At the r²SCAN+rVV10 level, the etch step (*O)2Si(OH)2 + H2O(g) + H2O(g) → (*O)Si(OH)3 + *OH + H2O(g) (H2O breaking the Si-O back bond, with a second H2O as the proton's relay) on OH-terminated a-SiO$_2$, 4.1 OH/nm² (at a site where one Si atom starts bonded to O at 1.60, O at 1.63, O at 1.64, O at 1.64 Å, 1.45 nm² cell) (remark: one patch of a glass that a learned potential made; one site of one small amorphous model; the surface is metastable, as it has a lower form) shows a difference in zero-point vibrational energy between the separated products and the separated reactants of 0.06 eV.

At the r²SCAN+rVV10 level, the etch step (*Si)2(*SiI)SiI + I(g) → Si-I-Si, with the radical bridging the two atoms whose bond has parted (I• breaking the Si-Si back bond) on Si(100)-(2×1), with one I on each dimer atom (1.18 nm² cell) (remark: includes the strain of a crowded layer; other bonds change too; without the halogen atom's spin-orbit coupling) shows a ZPE correction to the reaction energy (separated reactants → product) of 0.00 eV.

At the r²SCAN+rVV10 level, the reaction O-H* + Ti(C5Me5)(OMe)3 → O-Ti(C5Me5)(OMe)2* + MeOH (first ligand exchange) on hydroxylated α-Al$_2$O$_3$(0001), with 15.3 bridging OH per nm² (1.37 nm² cell) (remark: other bonds change too) shows a vibrational zero-point energy of the separated products relative to the separated reactants of -0.06 eV.

According to r²SCAN+rVV10, the etch step *GaF + HF(g) → *GaF-F + H (on 1 O), where F is shared with In (HF splitting its H-F bond; once the site has reacted with 1 HF) on bare amorphous InGaZnO4 (at a site with one Ga that starts bonded to O at 1.87, O at 1.89, O at 1.90, O at 1.94 and F at 2.20 Å, 1.16 nm² cell) (remark: one patch of a glass that a learned potential made; the product is barely a minimum; the reference surface relaxed to a lower form) has a zero-point energy correction to the reaction energy relative to the separated reactants of 0.11 eV.